Calculated properties

[r2SCAN+rVV10] β-Si₃N₄(0001) with NH₂ and NH coverages of 6.0 and 6.0 nm⁻², band of the symmetric N-H stretch of NH2 bonded to Hf and Si (one mode per cell) at the reacting site after the step N-Hf(NH2)(NMe2)2* + NH3 → N-Hf(NH2)2(NMe2)* + HNMe2 (earlier: Hf(NMe2)4 binds at N-H and loses NMe2 as HNMe2, then NH3 replaces the grafted group's NMe2 with NH2, releasing HNMe2), slab model with a cell area of 1.5 nm² (remark: the product may have lower forms): average bond length for the stretching mode = 1.016 Å, bond-parallel Cartesian force constant k∥ between the two bonded atoms = 40.2 eV/Å²
[DD-PBE0] substitutional F at the O site in amorphous InGaZnO₄ quenched at 3 K/ps, averaged across sites (remark: a learned potential made the glass; not checked against measurements; some of the neutral vacancies are shallow in r2SCAN, and may ionise in a larger cell): Fermi level, counted upwards from the conduction band minimum, at which the ion takes two electrons and parts into a neutral O vacancy and a distant ion (charge +1) = 0.25 eV
[HSE06 on r2SCAN geometries] amorphous 5:1:6 indium-gallium-zinc oxide, O atom (neighbours Zn at 1.97 Å (which has 5 O), Zn at 1.99 Å (5 O), Zn at 2.01 Å (5 O), In at 2.17 Å (5 O); 2.9 Å from the defect) at an O vacancy holding one H (charge 0; as H on metal; the missing O was bonded to 1 In, 1 Ga and 2 Zn; nearest metals Ga at 1.6 Å, In at 2.0 Å, Zn at 2.6 Å, Zn at 2.7 Å and Zn at 2.7 Å) (remark: not checked against measurements; a learned potential made the glass; it may ionize in a larger cell; this form is never the stable one in HSE06): contact hyperfine parameter for O-17 = -45.9 MHz, ¹⁷O hyperfine coupling Axx (smallest-magnitude principal value) = -34.3 MHz, principal ¹⁷O hyperfine coupling constant of intermediate magnitude = -34.3 MHz, ¹⁷O hyperfine coupling Azz (largest-magnitude principal value) = -69.2 MHz
[HSE06 ΔSCF on r2SCAN+rVV10 geometries] fluorinated bixbyite Y₂O₃(111) slab with 3.1 bridge-site F atoms per nm² of surface, O atom (in CHO2; bonded to C, and to Y of the surface) of reacted HCOOH (split into CHO2 (on Y) and H (on O)), adsorbed at a surface density of 0.52 × 10¹⁴ per cm² (remark: its lab check passed, but had no case like this; other products may be lower): O 1s core-level binding energy (CLBE, from the surface's pre-adsorption vacuum level, aligned to one measured peak) = 537.02 eV, ΔEB(O 1s) relative to the substrate line = 3.10 eV